DFT results

With PET-OMat-S (machine-learned potential), we obtain for CaPd$_2$P$_2$ (P4/mmm) (remark: without LO-TO splitting) a highest-frequency Γ mode without LO–TO splitting of 402 cm^-1.